crystal  space group  case  functional  formation energy E$_f$ [eV]
GeSi4C4Sn  I-4  neutral Si-on-Sn antisite, 40-atom cell, from the pure elements  DFT-PBEsol  -1.00